Calculated properties

| Compound | System | Functional | Remark | pre-recoil Bader charge Q<sub>B</sub> of the Ge that receives the kick [e] | avg. Bader charge (bonded Si neighbors, pre-kick) [e] |
|---|---|---|---|---|---|
| hydrogen-terminated Si<sub>0.5</sub>Ge<sub>0.5</sub> (100)-(2×1) with singly capped dimer atoms, modified by adding 3.3 × 10¹⁴ cm⁻² of HF | recoil ejection of GeH2 from the surface, kick along the outward normal to the group GeH2 as a whole, which has 2 Ge-Si bonds to the surface and whose Ge lies 3.16 Å below the highest atom, 1.22 nm² cell at 0 K | DFT (r2SCAN) | Bader's method divides the host's own bonds unreliably | 0.33 | 0.55 |